r2SCAN on r2SCAN+rVV10 geometries run on hydroxylated (001) surface of monoclinic HfO2 with 7.6 bridging OH groups per nm², C atom (in C4H13HfN2O; bonded to 3 H and N; one of 4 alike) of the adsorbed product of the step O-Hf(NMe2)3* + H2O → O-Hf(NMe2)2(OH)* + HNMe2 (earlier: Hf(NMe2)4 binds at O-H and loses NMe2 as HNMe2), coverage 0.95 × 10¹⁴ cm⁻² (remark: the product may have lower forms) finished: ground-state q_Bader(C) = 0.37 e, Bader charge on core-ionised C, counting the hole's positive charge = -0.77 e, Bader electron gain ΔN of the adsorbate in response to core ionization (overestimates the transferred charge) = 0.14, full span of initial-state C 1s XPS shifts within the set of like atoms (highest − lowest) = 0.29 eV
r²SCAN run on 4H-carborundum, Ir interstitial (Ir_i), 4H polytype, charge -1, atom: C with 3 Si at 1.76 to 1.88 Å and 1 Ir at 2.08 Å, 2.1 Å from the defect finished: C Bader charge q (ground state) = -2.35 e, change in C Bader charge relative to the perfect crystal = 0.38 e